Computed values

Crystal, Space group, Functional, Calculated band gap Eg [eV]
Ti5CrSb2, P-4m2, DFT (r2SCAN), 0.00
Sr₃GeO₅, "P4/ncc, no. 130", hybrid DFT (HSE06), 4.59
CsBi₂F₇, "Fm3̄m, no. 225", hybrid DFT (HSE06), 2.49
Hf2Pd3, P4/mmm, DFT (r2SCAN), 0.00